Simulation summary

| crystal | symmetry | case | theory | minimum eigenvalue of the electron effective mass tensor at the HSE06 level [m0] | largest principal electron effective mass (HSE06) [m0] | assured electron density-of-states effective mass (HSE06) [m0] | electron Fermi-surface complexity factor calculated with the HSE06 hybrid functional | assured electron Fermi-surface complexity factor Nv*K* at the HSE06 level | smallest HSE06 direct gap between the first and second conduction bands near the band edge [eV] |
|---|---|---|---|---|---|---|---|---|---|
| tetragonal ordered ZnTe0.125Se0.875 | P-4m2 | carriers: electrons | HSE06 | 0.14 | 0.14 | 0.14 | 0.9 | 0.9 | 1.29 |